First-principles data

With HSE06, we obtain for a Na-on-Si substitution in 3C-SiC (neutral, 3 unpaired electrons) (remark: from a small supercell, whose images affect the defect strongly) an isotropic on-site force constant of Na of 7.9 eV/Å².

Calculations on a Na-on-Sn substitution in cassiterite (SnO2) (charge -3) with PBEsol yield an on-site IFC of Na (softest axis) of 4.9 eV/Å², a middle eigenvalue of the on-site force-constant matrix of Na of 7.7 eV/Å² and a Na self-force constant along the stiffest principal axis of 9.3 eV/Å².

With PBEsol, we obtain for a Na-on-Ga substitution in wurtzite GaN (P63mc) (charge -2) an on-site IFC of Na (softest axis) of 7.7 eV/Å², a middle eigenvalue of the on-site force-constant matrix of Na of 8.6 eV/Å² and a Na self-force constant along the stiffest principal axis of 8.6 eV/Å².

With HSE06, we obtain for a Na substitutional in diamond (C) (neutral, 3 unpaired electrons) (remark: from a small supercell, whose images affect the defect strongly; rough, as an atom is too loosely held to be harmonic) an on-site IFC of Na (softest axis) of 17.7 eV/Å², a middle eigenvalue of the on-site force-constant matrix of Na of 18.6 eV/Å² and a Na self-force constant along the stiffest principal axis of 18.6 eV/Å².

Calculations on a Na-on-B substitution in c-BN (charge -2) with HSE06 yield an isotropic on-site force constant of Na of 23.9 eV/Å².